Computed values

r²SCAN+rVV10 predicts that a free-standing (111) film of 5 cation layers cut from polar orthorhombic (Pca21) ZrO2 (polar axis c, with 2 H2O taken up on each face per 46 Å² cell) (remark: not checked against measurements; it may have no barrier to the lower form; only metastable) has a separation of cation layers 1 and 2 (layer 1 at the face with positive polarization charge) of 3.026 Å, a separation of cation layers 2 and 3 (layer 1 at the face with positive polarization charge) of 2.994 Å, a separation of cation layers 3 and 4 (layer 1 at the face with positive polarization charge) of 2.991 Å and a separation of cation layers 4 and 5 (layer 1 at the face with positive polarization charge) of 2.990 Å.

r²SCAN+rVV10 gives a free-standing (100) film of 6 cation layers cut from rutile (P42/mnm) TiO2 (in-plane lattice relaxed, with areas as cut, bare) (remark: not checked against measurements) an out-of-plane distance between metal-ion layers 1 and 2, numbered from each free surface and averaged over the two of 2.214 Å, an out-of-plane distance between metal-ion layers 2 and 3, numbered from each free surface and averaged over the two of 2.318 Å and an out-of-plane distance between metal-ion layers 3 and 4, numbered from each free surface and averaged over the two of 2.240 Å.

r²SCAN+rVV10 gives a free-standing (011) film of 8 cation layers cut from polar orthorhombic (Pca21) HfO2 (polar axis c, at -3% biaxial strain, with 1 × (OH⁻ added on the positive face and H⁺ added on the negative face) per 35 Å² cell) (remark: not checked against measurements; it may have no barrier to the lower form; only metastable) a separation of cation layers 1 and 2 (layer 1 at the face with positive polarization charge) of 1.451 Å, a separation of cation layers 2 and 3 (layer 1 at the face with positive polarization charge) of 2.001 Å, a separation of cation layers 3 and 4 (layer 1 at the face with positive polarization charge) of 1.785 Å, a separation of cation layers 4 and 5 (layer 1 at the face with positive polarization charge) of 1.857 Å, a separation of cation layers 5 and 6 (layer 1 at the face with positive polarization charge) of 1.803 Å and a separation of cation layers 6 and 7 (layer 1 at the face with positive polarization charge) of 1.891 Å.

r²SCAN+rVV10 gives a free-standing (010) film of 2 cation layers cut from polar orthorhombic (Pca21) Hf0.5Zr0.5O2 (polar axis c, Hf and Zr in alternate planes, in-plane lattice relaxed, with areas as cut, bare) (remark: not checked against measurements; the film left that phase as it relaxed, and what it became depends on the search) an out-of-plane distance between metal-ion layers 1 and 2, numbered from each free surface and averaged over the two of 2.102 Å.